Simulation summary

Task: estimate the PBE result for Ni3Pd2PtSi3 (Amm2, #38) ((010) plane strained biaxially by +1.6%).
Answer: density of states within about 0.2 eV of the Fermi level 0.259 states/eV per atom, energy relative to the unstrained cell 4.067 meV/atom and mean in-plane stress, positive in tension 3.147 GPa

Q: What does LDA give for O3-MoLiO2?
A: The density of states within about 0.2 eV of the Fermi level is 0.251 states/eV per atom and the mean Fermi velocity is 6.604 10⁵ m/s.